Computed values

Task: estimate the PBEsol on HSE06 geometries result for Cu incorporated on the Si sublattice in 3C-silicon carbide (#216) (3C polytype, charge 0, spin 3/2, about Td symmetry, nucleus: Si with 4 C at 1.88 to 1.89 Å, 5.34 Å from the atom with the most spin, mean of 12 alike) (remark: the isotropic part lacks core polarization).
Answer: isotropic hyperfine interaction with the ²⁹Si nucleus 0.52 MHz and b(²⁹Si) (A∥ = a + 2b) -0.06 MHz

Task: estimate the LAK on r2SCAN geometries result for an O atom (bonded to 2 In and 2 Ga; 2.71 Å from the defect) at interstitial H (charge -1; as H on metal; nearest metals Ga at 1.6 Å, In at 2.3 Å, In at 3.0 Å, Ga at 3.4 Å and In at 3.5 Å) in indium gallium oxide (amorphous, 3 In per 1 Ga) (remark: such values missed their lab check; a learned potential made the glass; usually not the lowest form at this charge; includes a lasting rearrangement of the glass; the sign means little, as η is near 1).
Answer: ¹⁷O QCC (C_Q) -2.34 MHz

Q: What does DFT (LDA) give for a bilayer of GaSe-type Ga2SSe (Se-Ga-Ga-S from the bottom) on GaSe in AbbA AccA stacking (stacking sequence read from the bottom up, capital letters denote anions, lattice-matched by strain) (remark: not checked against measurements)?
A: The total energy relative to AbbA BaaB stacking is 54.55 meV per unit cell, the vertical distance between the nearest atomic planes of adjacent layers is 3.822 angstrom and the change in electrostatic potential from the bottom vacuum to the top vacuum is -222.5 mV.

Task: estimate the PBEsol ΔSCF on r2SCAN+rVV10 geometries result for a C atom (in C6H18N3Si; bonded to 3 H and N; C-N 1.50 Å; one of 4 alike) of reacted SiH(NMe2)3 (split into C6H18N3Si (on N and Si) and H (on N)) on bare (0001)-oriented β-Si3N4 surface (coverage 0.67 × 10¹⁴ cm⁻²) (remark: its lab check passed, but had no case like this; the surface is metastable, as it has a lower form; other products may be lower).
Answer: C 1s core-level binding energy (CLBE, from the surface's pre-adsorption vacuum level, aligned to one measured peak) 291.19 eV

Q: What does HISS give for As incorporated on the Al sublattice in wurtzite aluminum nitride (#186) (overall spin moment 1 μB when the defect charge is -3, 0 μB when it is -4) (remark: one charge is never the lowest (negative U); an unsure charge correction; such values missed their lab check)?
A: The vertical photoionization energy for electron emission from charge state -4 is 1.52 eV and the photon energy of vertical emission on hole capture at charge -4, if radiative is 5.10 eV.

Task: estimate the DFT (PBEsol) result for Pca2₁ HfO2 with 6.25% La on cation sites, compensated by vacancies on 1.56% of O sites ((111) thin film, in-plane biaxial strain -3%, one Hf30La2O63 quasirandom supercell, homogeneous ferroelectric switching along the polar/spacer layer-exchange path) (remark: the same calculation in r2SCAN+rVV10 missed its lab check; real films switch at far lower fields).
Answer: intrinsic coercive field from the maximum slope of the switching path, forward 8.3 MV/cm and intrinsic switching field from the maximum slope of the energy path, backward 6.3 MV/cm

Q: What does HISS give for a Ga vacancy neighboring W incorporated on the In sublattice in IGZO (#10) (cation-ordered model, 6-fold O-coordinated In site, mean neighbour distance 2.19 Å, spin moment 2 μB at charge +2 and 1 μB at charge +1) (remark: from an extrapolated curve; such barriers missed their lab check, and real ones can be far lower)?
A: The classical barrier for electron capture at charge state +2 (configuration-coordinate diagram) is 0.35 eV and the E_b,p (classical, CC diagram, q = +1 before capture) is 0.00 eV.

Q: What does rev-vdW-DF2 give for Si3H8 adsorbed on Ni-terminated δ-Ni2Si(100) (axes b < a < c) precovered with 5.7 CO per nm² (1.05 nm² cell) (remark: this method missed its lab check on clean surfaces; the layer rearranges into a higher form than its reference, and a lower one may exist; it may split as it lands)?
A: The adsorption energy (negative values indicate binding) is -1.44 eV.

Task: estimate the HISS result for an O vacancy near the interface between amorphous HfO2 and monolayer WS2, HfO2 on top (6.1 Å into the amorphous HfO2 from interface 1, total charge 0, reaction: the O vacancy + H2 → 2 H on its cations) (remark: one path at one site in one model; the H2 is bound to the site; not checked against measurements).
Answer: forward reaction barrier 0.16 eV, reverse energy barrier 1.90 eV and energy change of the reaction (products minus reactants) -1.74 eV

Q: What does rev-vdW-DF2 give for a 5-layer stack of H-MoTe2 in AbA BcB CaC AbA CaC stacking (site letters run upward through the stack, cations lowercase and anions uppercase) (remark: not checked against measurements; sensitive to the choice of valence shells)?
A: The vdW gap d_vdW between layers 1 and 2 from the bottom (atomic plane to atomic plane) is 3.437 angstrom, the vdW gap d_vdW between layers 2 and 3 from the bottom (atomic plane to atomic plane) is 3.439 angstrom, the vdW gap d_vdW between layers 3 and 4 from the bottom (atomic plane to atomic plane) is 3.442 angstrom and the vdW gap d_vdW between layers 4 and 5 from the bottom (atomic plane to atomic plane) is 3.440 angstrom.

Q: What does a collision-limit estimate on CCSD(T)//PBE0-D3(BJ) give for the gas-phase reaction Sc(SiH3)Cl2 → ScCl2 + SiH3 (remark: not checked against measurements)?
A: The log10 k_∞ (s⁻¹), upper bound, 400 °C is -0.9.

Task: estimate the PBEsol ΔSCF on r2SCAN geometries result for Li in an interstitial position neighboring Na incorporated on the Zn sublattice in zincite (zinc(II) oxide) (charge 0, atom: Li with 3 O at 1.87 to 1.94 Å, 1 Na at 2.41 Å and 5 Zn at 2.43 to 2.52 Å, part of the defect) (remark: such values missed their lab check, which had only other elements).
Answer: ΔE_B(Li 1s) relative to Li_Zn (q = -1) 1.82 eV

Q: What does r2SCAN molecular dynamics give for the recoil ejection of Cl from the surface of aminated monoclinic HfO2(001), with 3.8 bridging NH2 and 3.8 bridging OH per nm², then modified (added HCl: 1.9 per nm²) (outward normal impulse on the chlorine atom, bound to the surface via 2 hafnium neighbors and recessed 0.96 Å from the highest atom, recoil energy 6.975 eV, one trajectory in a 1.06 nm² cell at 0 K)?
A: The peak restoring force on Cl is 1.20 eV/Å, the height gained by the chlorine atom at the force maximum is 0.62 angstrom, the emission angle with respect to the normal at the moment the chlorine escapes the surface is 8 deg, the in-plane kinetic energy of Cl on leaving the surface is 0.06 eV, the slab KE as Cl clears the surface is 0.53 eV and the largest slab-atom displacement at the moment the ejected Cl comes clear is 1.81 angstrom.

Q: What does r2SCAN with semicore states give for a Ga atom (bonded to 4 O at 1.82 to 1.87 Å) in gallium zinc oxide (amorphous, 1 Ga per 5 Zn) (melt-quench model no. 7, without defects) (remark: such values missed their lab check; a learned potential made the glass; the sign means little, as η is near 1)?
A: The ⁷¹Ga QCC (C_Q) is -8.8 MHz.

Task: estimate the rev-vdW-DF2 result for the band of the bend of OH bonded to Si (mixed with the Si-O stretch of OH bonded to Si; the 3rd highest in wavenumber of 3 such; one mode per cell) at the reacting site after the step O-H* + SiMe3(NC4H8) → O-SiMe2(NC4H8)* + CH4 on amorphous SiO2 with a surface OH density of 4.1 nm⁻² (supercell cross-section 1.5 nm²) (remark: not checked against measurements; one small patch, and a learned potential made the glass; the product may have lower forms).
Answer: surface-normal component of the infrared intensity per cell 8.3 km/mol

Task: estimate the rev-vdW-DF2 result for solid Mo(C4H7)(C5H5)(CO)2 (C4H7 has SMILES C=C([CH2-])C) (hypothetical molecular crystal isostructural with its chromium counterpart, space group P21/c, 4 formula units per primitive cell).
Answer: wavenumber of the softest optical mode at Γ 36 cm⁻¹